DFT results

When IrSrBa2Se6 (space group No. 225) is calculated with PBEsol+SOC, the computed VBM–CBM gap is 0.0 eV.